DFT results

formula, symmetry, system, theory, remark, result
amorphous In-Zn-O with In:Zn = 5:1, -, "O atom (bonded to 3 In; to 3 In and 1 Zn without the defect; 1.63 Å from the defect) at interstitial H (charge -1; as a hydroxyl; nearest metals Zn at 2.5 Å, In at 2.6 Å, In at 2.8 Å, In at 2.9 Å and In at 2.9 Å)", r2SCAN, "such values missed their lab check; a learned potential made the glass; it may ionize in a larger cell; metals trap two of the electrons, and in HSE06 such forms are almost never as stable as charge +1; includes a lasting rearrangement of the glass", ¹⁷O quadrupole coupling constant (C_Q) 4.44 MHz; electric-field-gradient (EFG) asymmetry η 0.35
"GaN (wurtzite), Mg content 8.33% and Ti content 8.33% of cation sites", -, "(0001) film at +2% biaxial strain, one quasi-random Ga40Mg4Ti4N48 cell", r2SCAN, not checked against measurements, lattice parameter a 3.275 Å; c 5.122 Å
gaseous Nb(N(CH3)2)5, -, 10 Pa in 100 Pa of N2, unimolecular rate theory on ωB97M(2)//PBE0-D3(BJ), the same calculation in ωB97M-V missed its lab check on main-group rates, "upper bound on the total one-step unimolecular decomposition rate constant, as log10(k/s⁻¹), at 100 °C -5.1; upper bound on the total one-step unimolecular decomposition rate constant, as log10(k/s⁻¹), at 200 °C -1.1; upper bound on the total one-step unimolecular decomposition rate constant, as log10(k/s⁻¹), at 300 °C 1.4; upper bound on the total one-step unimolecular decomposition rate constant, as log10(k/s⁻¹), at 400 °C 3.3; lower-limit temperature for total one-step unimolecular decomposition at 0.01 s⁻¹ 175 °C"
Al2O3 (aluminium oxide), R-3c, "corundum-type structure, in biaxial tension in (0001), equal strains in the plane, free along its normal", r2SCAN, -, average in-plane true stress at 0.8% biaxial strain 4.71 GPa; average in-plane true stress at 2% biaxial strain 11.4 GPa; average in-plane true stress at 4% biaxial strain 21.3 GPa; average in-plane true stress at 6% biaxial strain 29.8 GPa; average in-plane true stress at 8% biaxial strain 37.1 GPa; average in-plane true stress at 10% biaxial strain 43.2 GPa
Si(100)-(2×1) with one F on each dimer atom and adsorbed N2O, -, "coverage 0.85 per nm², reacted: split into N2 (unbound) and O (on Si), 1 N-O bond opened", HSE06-D3//r2SCAN+rVV10, not checked against measurements; other products may be lower, reactive adsorption energy relative to the gas-phase molecule (negative = exothermic) -5.23 eV
reaction of Si(NH2)2(OH)-NHSiH3 (Si3N4 cluster model) with two HF in water to break the Si–N bond, -, "3 further explicit waters, etchant at 1 mol/L, its parts already together, associative path", r2SCAN-D4/SMD//B3LYP-D4, "this method missed its lab check; probably overstates the barrier, as another protonated group would leave first; ωB97M-V's Si-N barriers are far below those from measured etch rates", Δ‡G at 25 °C (greatest increase from the reactants or any preceding local minimum) 50.4 kJ mol⁻¹; common logarithm of the transition-state theory (TST) rate per bond per second with 1 molar pre-associated etchant at 25 °C 4.0
the reaction Ir(cod)* + O* → Ir* + cyclo[CH(O)CH2CH2CHCHCH2CH2CH]* on Ir(111), -, "cod: 1,5-cyclooctadiene", optB88-vdW//rev-vdW-DF2, "the same calculation in rev-vdW-DF2 missed its lab check; only an estimate, as no saddle converged", activation energy Ea (reference: reactants adsorbed separately) 3.06 eV
reaction Mo(cyclo[CCHCHCHCH])(Cp)* → Mo(Cp)* + cyclo[CCHCHCHCH]* on Si-terminated tetragonal MoSi2(112), -, -, optB88-vdW//rev-vdW-DF2, the same calculation in rev-vdW-DF2 missed its lab check, Ea from the adsorbed reactant 0.42 eV
amorphous SiO2 with 4.1 OH/nm², -, "reaction O-H* + HfCp2Cl2 → O-Hf(C5H5)Cl2* + CpH (HfCp2Cl2 = dichlorobis(cyclopentadienyl)hafnium) at a full inhibitor layer of (dimethylamino)trimethylsilane (bound by SiMe3(NMe2) + H* → SiC3H9* + C2H7N; 2.8 per nm²), 1.45 nm² cell, gas at 10 Pa", transition-state theory on r2SCAN+rVV10, not checked against measurements; a higher saddle may lie on the way; a spectator ligand has slipped on or left its metal; one patch of a glass that a learned potential made; the slab has a lower form; with estimated vibrations, log10 of the pre-exponential factor for the reaction from the adsorbed state in s⁻¹ at 250 °C 10.6; log10(k/s⁻¹) from the adsorbed state at 250 °C -26.2
proton dissociation step [Ru(HO2)(H2O)5]^2+ <=> [Ru(HO2)(OH)(H2O)4]^+ + H^+ in water, -, "ligand, in any protonation state: peroxide", ωB97M-V/SMD//B3LYP-D4 with 12 explicit outer waters, this method missed its lab check; the method's mean absolute error on like measurements is 1.6 log units, negative base-10 logarithm of the acid dissociation constant at 25 °C 4.8; ΔG° of reaction at 25 °C 27.3 kJ mol⁻¹
amorphous In-Ga-Zn oxide (In:Ga:Zn = 4:2:3), -, "In atom (neighbours O at 2.06, 2.16, 2.20, 2.22 and 2.34 Å; nearest metal Ga at 2.97 Å; 2.31 Å from the defect) at an O vacancy (charge +1; the missing O was bonded to 2 In and 2 Zn; nearest metals In at 1.9 Å, Zn at 2.2 Å, In at 2.3 Å, Zn at 2.6 Å and In at 3.4 Å)", LAK on r2SCAN geometries, not checked against measurements; a learned potential made the glass; the isotropic part lacks core polarization; this form is never the stable one in HSE06, A_iso(¹¹⁵In) 1063 MHz; ¹¹⁵In hyperfine coupling tensor principal component (smallest in magnitude) 1014 MHz; ¹¹⁵In hyperfine coupling tensor principal component (intermediate in magnitude) 1016 MHz; A_max(¹¹⁵In) (hyperfine principal value of largest magnitude) 1159 MHz
gas-phase reaction [B(iBu)3]2 → 2 B(iBu)3, -, -, r2SCAN-D4//PBE0-D3(BJ), not checked against measurements; the dimer is a loose pair, ΔH_diss(298 K) 26.0 kJ mol⁻¹
Y3Al5O12 garnet, -, "point defect Zn_Al, on the 24d site with 4 O neighbours at a mean 1.77 Å", DD-RSH-CAM, this method missed its lab check, upper limit of the stable charge-state range 3 e; lowest charge state that is stable -1 e
monoclinic ZrO2, P21/c, "vacancy of O next to a vacancy of O, charge -1, spin 1/2, on the O site with 4 Zr at a mean 2.21 Å and the O site with 4 Zr at a mean 2.21 Å, about Ci symmetry, nucleus: O with 3 Zr at 2.05 to 2.15 Å, 3.69 Å from the atom with the most spin, mean of 2 alike", r2SCAN on HSE06 geometries, -, eQV_zz/h at the ¹⁷O nucleus -0.40 MHz; net spin within the atom's Voronoi cell 0.014 electrons
antiparallel bilayer of Bi2Se3 on InSe sliding from AbbA BaCbA to AbbA CbAcB stacking, -, "sites lettered from the bottom, anions in capitals, strained to a common lattice", optB86b-vdW, not checked against measurements, lattice constant 4.083 Å; change in the potential step ΔV = V(vacuum above) − V(vacuum below) -22.2 mV; switchable 2D polarization (half the absolute change in out-of-plane dipole moment per unit area) 0.098 pC/m
non-crystalline Si3N4 with 4.3 surface NH2 and 4.3 surface NH per square nanometer, -, "reaction C6H4N3* + H* → benzotriazole at a full inhibitor layer of benzotriazole (bound by benzotriazole + NH2* → C6H4N3* + NH3; 3.4 per nm²), 1.16 nm² cell", transition-state theory on optB88-vdW//r2SCAN+rVV10, r2SCAN+rVV10 missed its lab check on layers' densities and losses; its edge-sharing tetrahedra may be unusually reactive; one patch of a glass that a learned potential made; the products lie above the transition state; the saddle may be that of another motion; the slab has a lower form, forward Arrhenius activation energy at 250 °C 2.98 eV; lg(k_forward/s⁻¹) at 250 °C -15.1